Formula	Case	Theory	Remark	net GPC (Co, 400 °C) [atoms/nm²]	net GPC (Si, 400 °C) [atoms/nm²]
thermally activated atomic layer deposition of CoSi₂ on (110)-oriented, Co/Si-terminated CoSi₂ via alternating pulses of Co(acac)3 (first) and SiH₂Cl₂ (second)	doses: 10 Pa for 2 s then 100 Pa for 10 s, with 5 s purges, acac: acetylacetonate	a mean-field microkinetic model on optB88-vdW//rev-vdW-DF2 (worse than guessing on published processes)	this model missed its lab check; the model has no sink for the precursor's carbon, so any that stays limits growth; some by-products' volatility is assumed; saturation is unsure, as dense layers rebuild the surface; no growth of CoSi2, with solid SiO2 favoured; that may be false, as this functional puts deposition too far uphill; not yet steady	0.00	0.00